{"formula": "SiMnSe4", "sg": "No. 12", "case": "-1% (100) biaxial strain", "xc": "rVV10+SOC", "net moment [μB/atom]": 0.47}
{"formula": "HfFe6Ge6", "sg": "P6/mmm", "case": "-1.6% biaxial strain in the (10-10) plane", "xc": "GGA-PBEsol", "net moment [μB/atom]": 0.57}